First-principles data

Calculations on a surface Cu atom (bonded to 9 Cu, and to 2 Co of the adsorbate; level with the adsorbate-free surface's top heavy atom) beside the adsorbed product of the step CCTBA → CO* + C11H10Co2O5* (CCTBA dissociates at its Co-C bond) on bare Cu(111) (coverage 1.14 per nm²) with r2SCAN+rVV10 (remark: the product may have lower forms) yield a shortest bond length Cu-Cu of 2.46 Å, a longest bond length Cu-Cu of 2.55 Å, a shortest bond length Cu-Co (to the adsorbate) of 2.48 Å and a longest bond length Cu-Co (to the adsorbate) of 2.73 Å.